First-principles data

| formula | symmetry | theory | remark | result |
|---|---|---|---|---|
| CuZn (110) bonded to Al-terminated Ti$_2$AlC (0001) | - | r²SCAN+rVV10 | - | work of separation W$_{sep}$ 2.66 J/m²; work of adhesion (limited to the metal's work of cohesion) 2.66 J/m²; Young's contact angle 49.7 deg; interfacial separation 2.04 Å |
| interface of In$_{0.875}$Al$_{0.125}$As$_{0.5625}$P$_{0.4375}$ with In$_{0.4375}$Al$_{0.375}$Ga$_{0.1875}$As, coherently strained to (001)-oriented In$_{0.75}$Al$_{0.25}$As | - | HSE06+SOC | - | CBM of the second layer relative to the first layer 0.146 eV; VBM of the first layer relative to the second layer -0.110 eV; theoretical energy gap of the first layer 0.967 eV; theoretical energy gap of the second layer 1.00 eV |
| tetragonal Ba$_2$Nb$_5$O$_9$ (001) on top of tetragonal V$_3$B$_2$ (100) | - | r²SCAN+rVV10 | - | work of separation W$_{sep}$ 3.19 J/m²; shortest interatomic distance across the interface 1.93 Å; contact potential difference V$_{CPD}$ -0.611 eV |
| AuCu3-type TmIn$_3$ (100) on top of CdSb-type ZnAs (100) | - | r²SCAN+rVV10 | - | shortest interatomic distance across the interface 2.72 Å; interfacial dipole -1.22 eV |
| tetragonal TaO$_2$ (100)/orthorhombic Rb$_2$Se$_3$ (110) contact | - | r²SCAN+rVV10 with HSE06 band edges | this method failed a lab check: a barrier's change between two metals on one substrate | electron barrier height 0.909 eV; hole barrier height 0.635 eV |
| YCu6Ge2 | P4/mmm | r²SCAN | - | average volume per atom 14.4 A^3/atom |
| Fm-3m Pt(111) on P21/c Ba2TiO4(001) | - | r²SCAN+rVV10 | - | shortest interatomic distance across the interface 2.03 Å; interfacial dipole 2.37 eV |
| tetragonal TiAl (101) on top of trigonal SrMg$_2$As$_2$ (0001) | - | r²SCAN+rVV10 | - | shortest interatomic distance across the interface 2.61 Å; interfacial dipole 1.66 eV |